At the PBEsol ΔSCF on r2SCAN+rVV10 geometries level, a surface Mo atom (bonded to H and 10 Mo; level with the adsorbate-free surface's top heavy atom; one of 2 alike) beside reacted PhSH (split into C6H5S (on Mo) and H (on Mo)) on uncovered (110) face of molybdenum (coverage 0.89 per nm²) (remark: its lab check passed, but had no case like this; other products may be lower) shows a Mo 3d5/2 core-level binding energy relative to E_F (calibrated against one experimental peak) of 227.73 eV and a Mo 3d5/2 binding energy shift relative to the substrate peak of -0.17 eV.